DFT results

A sheet of C2NbSb was studied in DFT-LDA (remark: doubtful), where its electron affinity equals 5.3 eV.
A sheet of InGaSeTe (two layers, parallel, Se over Te) was studied in rev-vdW-DF2 (remark: doubtful: the differences between the cells may be largely numerical noise or rounding), where its electron affinity equals 4.7 eV.
A sheet of MnBi2Te4 (two layers, parallel, Te over Bi) was studied in r2SCAN+rVV10, where its electron affinity equals 4.1 eV.
A sheet of indium monoselenide (two monolayers stacked with a 180° twist, selenium above indium) was studied in PBE+D3, where its electron affinity equals 4.5 eV.
A sheet of Bi2GeTe4 (two monolayers stacked with a 180° twist, tellurium above bismuth) was studied in DFT-LDA (remark: doubtful), where its electron affinity equals 4.4 eV.
A sheet of SSeW was studied in r2SCAN+rVV10 (remark: doubtful), where its electron affinity equals 3.3 eV.
A sheet of tungsten disulfide was studied in PBE+D3(BJ), where its electron affinity equals 3.8 eV.
A sheet of bismuth selenide (bilayer, one layer rotated by 180°, Se directly above Se) was studied in HSE06 hybrid DFT, where its electron affinity equals 4.9 eV.